Calculated properties

## strontium tin selenide SrSn2Se3 (space group Pmc21), (010) surface plane, 11.0 Å slab
r2SCAN+SOC results
remark: doubtful: it includes the strain energy of another functional's geometry
surface energy: 0.29 J/m2

## (110)-oriented intermetallic Y3Cu4Zn2 surface (space group C2/m), 7.8 Å slab
GGA-PBEsol results
surface energy: 1.35 J/m2

## gold gallium telluride AuGaTe2 (space group I-42d)
LDA results
energy of formation: -0.04 eV/atom

## I2 S2 Ti1 (space group C2/m), neutral point defect V_S (site 1 of 2), 30 atoms/cell
r2SCAN+D3(BJ)-ATM results
calculated widest gap near the Fermi level: 0.955 eV
calculated gap between filled and empty levels: 0.955 eV

## barium lanthanum ruthenium germanide BaLaRu2Ge2 (space group P4mm), point defect Ni_Ru, on 1 of 8 sublattice sites
HSE results
substitution energy: 0.49 eV

## CdCl2 (cadmium dichloride) (space group R-3m), 2D form, 1-layer
r2SCAN+D3(BJ) results
mean distance to the nearest neighbour: 2.645 Å
height between the outermost atoms: 2.907 Å
lattice constant a: 3.828 Å

## tantalum vanadium carbide Ta3V2C5 (space group I4/mmm), (110) surface plane, 6.5 Å slab
GGA-PBEsol results
work function: 3.74 eV

## hafnium selenide Hf5Se4 (space group I4/m)
GGA-PBEsol results
remark: without LO-TO splitting
top optical phonon: 214 cm-1

## Rb2CrH5 (space group P4/mmm), neutral H vacancy (2-fold site), 32-atom cell
revM11 results
remark: not the ground state
calculated widest gap near the Fermi level: 5.632 eV
calculated gap between filled and empty levels: 5.632 eV
net spin moment of the cell: 13 μB
largest spin moment on one atom: 3.378 μB

## intermetallic YPt2Sn (space group P63/mmc)
GGA-PBEsol results
volume: 19.7 Å³/atom

## Mn2GeO4 (space group Pbam)
HSE results
remark: not the ground state
calculated band gap: 2.23 eV

## scandium cobalt nickel germanide ScCoNiGe2 (space group I-4m2), neutral point defect C_i, 25 atoms per supercell, pure elements as reference
PET-OMat-S (machine-learned potential) results
defect formation energy: 2.25 eV

## strontium gallium silicide SrGaSi (space group P-6m2)
r²SCAN results
lattice constant a: 4.179 Å
lattice constant c: 4.735 Å

## Sb3 Se2 Te2 (space group C2/m)
optB86b-vdW results
remark: doubtful: it includes the strain energy of another functional's geometry
energy of formation: -0.13 eV/atom

## NiC4N2H8O4 (space group C2/m)
r²SCAN results
largest spin moment on one atom: 1.677 μB

## As1 Ga1 In1 Sb1 (space group Pmm2)
r²SCAN results
lattice constant a: 4.309 Å
lattice constant b: 4.335 Å
lattice constant c: 18.45 Å

## Mn (elemental manganese) (space group I-43m), point defect Cd_Mn (site 3 of 4), on 1 of 29 sublattice sites
GGA-PBEsol results
remark: doubtful: the cells may be in different spin or electronic states, so their differences needn't come from the stated change
substitution energy: 3.32 eV

## intermetallic IrAgCu2Al4 (space group P3m1), neutral point defect Al_Ir, 32 atoms/cell
LDA results
density of states within about 0.4 eV of the Fermi level: 0.259 states/eV per atom

## intermetallic ZrHf3TaCo (space group Imm2)
GAM results
net moment: 0.11 μB/atom

## barium palladium antimonide BaPd2Sb2 (space group P4/nmm), (100) surface plane, 7.1 Å slab
r²SCAN results
work function: 3.74 eV

## SrCuGa2Al (space group I-4m2), (100) surface, 6.3 Å film
r²SCAN results
remark: doubtful
density of states within about 0.2 eV of the Fermi level: 0.447 states/eV per atom

## lanthanum scandium phosphide LaScP2, (11-20) thin film, ca. 12 Å thick, in the ordered crystal's own setting, outermost La sites occupied by Lu
GGA-PBEsol results
mean distance to the nearest neighbour: 2.657 Å
height between the outermost atoms: 9.931 Å
distance from a replaced site to the nearest atom of the rest of the film: 2.645 Å

## FeZn2Al6 (space group P-62m), neutral Zn-on-Al antisite (13-fold site), 27-atom cell
BEEF-vdW results
density of states within about 0.4 eV of the Fermi level: 0.464 states/eV per atom

## (110)-oriented intermetallic RbNa2Bi surface (space group Fm-3m), 16.9 Å slab
PET-MAD-S 1.6 (machine-learned potential) results
surface energy: 0.31 J/m2

## hafnium tungsten titanium oxide HfW2TiO8 (space group Immm), (001) surface plane, 10.3 Å slab
BEEF-vdW results
work function: 5.14 eV

## C1 N4 Nb3 Ta2 (space group P-6m2), point defect Se_N (next to 3 Nb and 3 Ta), on 1 of 16 sublattice sites
r²SCAN results
substitution energy: 4.10 eV

## MgSc2SnO6 (space group R3), Zn substituting for Mg, 1 in 4
r²SCAN results
lattice constant a: 5.297 Å
lattice constant c: 14.22 Å
mean distance from the doped site to its 6 nearest neighbours: 2.161 Å
change in volume per atom: 0.219 %

## As3 Ga2 In2 P1 (space group Pm), neutral point defect F_i, 32 atoms per supercell, pure elements as reference
LDA results
remark: doubtful: it includes the strain energy of another functional's geometry
defect formation energy: -2.40 eV

## intermetallic Nb5Au (space group Cmmm)
GGA-PBEsol results
density of states within about 0.2 eV of the Fermi level: 0.895 states/eV per atom

## intermetallic Ca2Ag (space group I4/mcm), neutral point defect O_i, 24 atoms/cell
GGA-PBEsol results
density of states within about 0.4 eV of the Fermi level: 0.703 states/eV per atom

## Ta2NbMoS8 (space group Pmm2)
TASK results
density of states within about 0.4 eV of the Fermi level: 0.469 states/eV per atom

## tantalum tungsten molybdenum nitride TaWMo2N4 (space group C2), neutral point defect N_i, 24 atoms per supercell, pure elements as reference
r²SCAN results
defect formation energy: 2.77 eV